DFT results

crystal & system & functional & remark & result \\
\hline
hydroxylated monoclinic HfO2(-111), with 2.3 terminal OH and 2.3 bridging OH per nm² & reaction O-H* + MoF6 → O-MoF5* + HF (with that O pulled off the surface), 1.31 nm² cell & r2SCAN+rVV10 & - & length of the new Mo-O bond in the product 1.68 Å \\
bare TiN(100) & reaction [C5HF6O2]* + MoO2Cl2 → Cl* + [C5HF6O2]MoO2Cl* at a full inhibitor layer of hexafluoroacetylacetone (enol) (bound by Hhfac → C5HO2F6* + ½ H2; 2.8 per nm²), less one molecule per cell,, 1.78 nm² cell & optB88-vdW//r2SCAN+rVV10 & not checked against measurements; in the adsorbed product the ligand only bridges to the surface; its electronic state is in doubt; other bonds change too & reaction energy (from the separated reactants to the adsorbed products) -3.94 eV \\